First-principles data

DFT-r2SCAN predicts that MoVUO₆ (Cm, No. 8) (remark: doubtful: it includes the strain energy of another functional's geometry) has a formation energy referenced to the C2/m phases of UV₂O₆ and UMo₂O₆ of 14.40 meV atom⁻¹.